First-principles data

formula & space group & theory & spin wave stiffness parameter Dsw [meV Å²] & exchange stiffness [pJ/m] \\
\hline
C14 TaCo2 & P63/mmc & DFT-r2SCAN & 365 & 12 \\
trigonal Ba₃CaRh₂O₉ & P-3m1, No. 164 & DFT-r2SCAN & 170 & 1.3 \\
Ba2CaNbO6 & Fm-3m & DFT-r2SCAN & 658 & 1.7 \\
SrPd2F11 & I4/mcm & DFT-r2SCAN & 194 & 0.36 \\
orthorhombic LiMgPtO₄ & Imma, No. 74 & DFT-r2SCAN & 307 & 1.6 \\
pseudo-hollandite TlCr₅Se₈ & - & DFT-r2SCAN & 63 & 1.2 \\
Sr4ZnFe3O12 & Im-3m & DFT-r2SCAN & 348 & 6.3 \\
rhombohedral Nb₂Ni₃Si & R-3m, No. 166 & DFT-r2SCAN & 627 & 9.2 \\